Within rev-vdW-DF2, Al(CH2CHCH2)I2* on Al/Ir-terminated IrAl(110) is found to have a shortest adsorbate-to-substrate Al–Ir bond distance of 2.38 Å, a shortest bond from adsorbate Al to surface Al of 3.12 Å, a shortest adsorbate-to-substrate C–Ir bond distance of 2.25 Å, a shortest adsorbate-to-substrate I–Ir bond distance of 2.78 Å, an adsorbate Al–C bond length of 1.99 Å and a maximum C-C bond length within the adsorbate of 1.50 Å.